* AB-type thermal ALD process for NiSi on Ni/Si-terminated NiSi(111) (A = Ni(EtCp)2, B = SiH4), doses: 10 Pa for 2 s then 100 Pa for 10 s, with 5 s purges: a mean-field microkinetic model on r²SCAN+rVV10//rev-vdW-DF2 (worse than guessing on published processes) (remark: this model missed its lab check; growth from the precursor alone may be false; the model has no sink for the precursor's carbon, so any that stays limits growth; no growth of NiSi, with solid SiC favoured; that may be false, as this functional puts deposition too far uphill; not yet steady) net Ni deposition per ALD cycle at 300 °C 0.049 atoms/nm², net Si deposition per ALD cycle at 300 °C 0.098 atoms/nm²